First-principles data

Formula & Space group & System & Functional & Result & observed \\
\hline
monoclinic Mo$_2$ReSSe$_5$ & Cm, No. 8 & at 2 GPa & r2SCAN+D3(BJ) & unit-cell edge length a 5.626 Å; length of lattice vector b 9.736 Å; cell length c 6.536 Å; calculated density 7.785 g/cm³; mean NN distance 2.451 Å; d$_{min}$(Se–first shell) 2.503 Å & - \\
B6NP5 & Pmm2 & +1.5% biaxial strain in the (001) plane & r2SCAN+D4 & calculated E$_{gap}$ 1.05 eV & - \\
orthorhombic Bi$_2$GeO$_5$ & Cmc2$_1$, No. 36 & +2% biaxial strain in the (100) plane & HSE06 & calculated minimum direct band gap 3.685 eV & Bi2GeO5 (orthorhombic, Cmc21): optical gap 3.35 eV (powder, nanostructure, from absorption edge near 370 nm, nanosheet microflowers, UV-vis diffuse reflectance) \\
cubic KLaHfTiO$_6$ & F$\bar{4}$3m, No. 216 & - & HSE06 & calculated E$_{gap}$ 3.92 eV & - \\